First-principles data

Ag1 Cl2 Cu1 (space group No. 156)
functional: DFT (PBE)
lattice parameter along the a axis: 3.938 Å
lattice constant c: 6.913 Å
theoretical density: 4.334 g cm⁻³
⟨d_NN⟩: 2.392 Å
minimum atomic pair distance r_min: 2.311 Å

Al2 Cu1 Mg1 (space group No. 63), neutral H interstitial (H_{i}), 32-atom supercell, elemental reference states
functional: PET-OMat-S (machine-learned potential)
ΔE_f: 0.44 eV

Ba1 O9 Sn3 Sr2 (space group No. 164)
functional: rigid-ion Morse (force field)
bulk modulus K: 155 GPa

Al2 Ca1 Si2 (space group No. 164), (11-20) slab, slab thickness = 4.1 Å
functional: DFT-LDA
conduction band minimum below the vacuum level: 3.60 eV